Calculated properties

orthorhombic MgSr2P2 [Cmc21]
functional: LDA
remark: doubtful: it includes the strain energy of another functional's geometry
formation energy: -1.09 eV per atom

rhombohedral PtPdBr6 [R-3]
functional: HSE06
formation energy: -0.27 eV per atom

hexagonal Zn3Ni2Zr [P6/mmm]
functional: PBEsol
formation energy: -0.36 eV per atom

tetragonal NiCuLaGe2 [I-4m2]
functional: r2SCAN
formation energy: -0.65 eV per atom